* tetragonal SrPb2SnO [P4/mmm]: optPBE-vdW formation enthalpy -0.89 eV per atom
* tetragonal RuPtAl2 [P4/mmm]: GGA-PBEsol density of states within about 0.4 eV of the Fermi energy 0.197 states/eV per atom
* tetragonal Co5InAl4(110) slab [P4/mmm], 6.0 Å thick film: BEEF-vdW work function 4.89 eV
* orthorhombic BaIrIn2(110) slab [Cmcm], 12.3 Å thick film: HSE (remark: doubtful: it includes the strain energy of another functional's geometry) γ_surf 0.92 J/m2
* hexagonal ErH3O3(0001) slab [P6_3/m], 7.0 Å thick film: optPBE-vdW (remark: not the ground state; doubtful: it includes the strain energy of another functional's geometry) γ_surf 0.52 J/m2
* orthorhombic Sc3InAl2N6 [Pmmm], neutral scandium antisite on the indium site, 48-atom supercell, referenced to the pure elements: r²SCAN formation energy -4.80 eV
* monoclinic NiZn13 [C2/m]: HISS calculated band gap 0.00 eV
* trigonal Hf2Pt2S3Se5 [P3m1], scandium incorporated on the hafnium sublattice (site 2 of 2), 1/8 substitution: r2SCAN+D3(BJ) substitution energy -0.10 eV
* ScAlO3, (010)-oriented film, thickness: approx. 8 Å, indexing: ordered cell: SOGGA calculated band gap 3.59 eV
* hexagonal TaB2(10-11) slab, 8.3 Å thick film: GGA-PBEsol density of states within about 0.2 eV of the Fermi energy 0.226 states/eV per atom
* NiI3 [R-3], sheet, 1 layer: LDA (remark: doubtful: the cells may differ in a second way, such as a distortion that only some of them made, so their differences needn't come from the stated change) density of states within about 0.2 eV of the Fermi energy 0.995 states/eV per atom
* monoclinic Mg8RuRh3Ir2Au2 [Pm]: PET-OMAD-S (machine-learned potential) bulk modulus B_0 124 GPa